Calculated properties

| Crystal | Symmetry | Theory | Computed band gap [eV] |
|---|---|---|---|
| tetragonal SrNaN | I4mm | TASK | 1.91 |
| hexagonal KO (dipotassium peroxide) | P-6m2 | SCAN | 2.41 |
| trigonal Mo3IrRhAl3 | P3m1 | sX-LDA | 0.00 |
| CdPb3S2Se2 | Pmm2 | HISS | 0.69 |